First-principles data

transition-state theory on rev-vdW-DF2//r2SCAN+rVV10 predicts that the reaction Ta(NMe2)5 → C10H29N5Ta* + H* (by C-H scission; Ta(NMe2)5 = pentakis(dimethylamido)tantalum) at a full inhibitor layer of acetic acid (bound by AcOH → C2H3O2* + ½ H2; 6.7 per nm²) on bare Cu(111) (1.48 nm² cell, gas at 10 Pa) (remark: not checked against measurements; a higher saddle may lie on the way; a product has no bond to the surface, and might desorb; assumes that the H is carried off; the inhibitors move aside, over an unknown barrier; with estimated vibrations) has a log10(r_net / s⁻¹) per site at 150 °C, competing reactions neglected of -30.7, a log10(r_net / s⁻¹) per site at 250 °C, competing reactions neglected of -25.2 and a log10(r_net / s⁻¹) per site at 350 °C, competing reactions neglected of -21.4. r2SCAN+rVV10 predicts that polar orthorhombic (Pca21) Hf0.5Zr0.5O2 with S on 3.12% of the anion sites (stress-free, one quasi-random Hf16Zr16O62S2 cell, uniform polarization reversal with the polar and spacer layers swapping roles) has an average anion displacement during polarization switching, measured against the cations of 0.599 Å and an average dynamical charge per anion along the switching path of -1.96 e. scalar-relativistic LDA predicts that the fluorine–gallium neutral-atom pair in isolation (collision: head-on, energy: CM frame, electronic state: lowest found) (remark: not checked against measurements) has a minimum interatomic separation R_min in a collision at 1 eV of 1.266 Å, a minimum interatomic separation R_min in a collision at 3 eV of 1.233 Å, a minimum interatomic separation R_min in a collision at 10 eV of 1.148 Å, a minimum interatomic separation R_min in a collision at 30 eV of 1.014 Å, a minimum interatomic separation R_min in a collision at 100 eV of 0.815 Å and a minimum interatomic separation R_min in a collision at 300 eV of 0.602 Å. HSE06 on r2SCAN geometries predicts that C substituting for As at the As core of a 30° Shockley partial in AsGa (F-43m, #216) (Burgers vector 1/6⟨112⟩, line along ⟨110⟩, glide plane (111), core structure: glide set, with its core atoms paired along the line, one defect per 16.0 Å of line) (remark: not checked against measurements) has a thermodynamically stable defect charge state at the core, midgap Fermi level of -1 e and a lowest-formation-energy charge state in the bulk crystal, EF at midgap of -1 e. spin-polarized r2SCAN+rVV10 on geometries relaxed without spin gives a polar Pca2_1 Hf0.5Zr0.5O2(001) slab between the Zr faces of two ZrN(111) electrodes shorted together (film thickness 8 cation planes, ordered cation arrangement, misfit strain taken up by rock-salt ZrN, sharp interfaces, no domain walls, P measured from cubic fluorite) (remark: the same calculation in r2SCAN+rVV10 missed its lab check; the electrode is strained by up to 6.7%; a band edge is near the Fermi level in r2SCAN+rVV10, so carriers may spill into the film; includes any change in the interface's bonding) a ΔΦB for electrons (P away from electrode − P toward electrode) of 0.70 eV. r2SCAN+rVV10 predicts that OH adsorbed on hydroxylated bixbyite In2O3(111), with 3.4 bridging OH per nm² (coverage 0.56 × 10¹⁴ cm⁻², molecular state) (remark: a bond of the surface opens) has a distortion energy of the surface on adsorption of 3.02 eV, an E_def(adsorbate) of 0.00 eV, an interaction energy of adsorbate and substrate frozen in their adsorbed geometries of -4.29 eV, an adsorption energy contribution from nonlocal vdW correlation of -0.12 eV, a ΔZPE_ads of 0.14 eV and a highest harmonic wavenumber of the adsorbate of 3725 1/cm. r2SCAN+rVV10 gives the reaction BuSH → SBu* + H* (by S-H scission; BuSH = butanethiol) on amorphous WO3 with 4.1 OH per nm² (a model of tungsten's native oxide) (1.46 nm² cell) (remark: this method missed its lab check on barriers; one patch of a glass that a learned potential made) an ETS − EIS, with the adsorbed state as initial state (IS) of 1.17 eV and an apparent activation energy relative to the separated reactants of 0.28 eV. RPBE gives N on an interstitial site at the (131) twin boundary in C54-structured TiSi2 (boundary solute density of one atom per 0.73 nm², a, b and c assigned from shortest to longest axis) (remark: not checked against measurements) an energy of the solute at its most stable segregation site minus that at an interstitial site in bulk TiSi2 of -0.96 eV.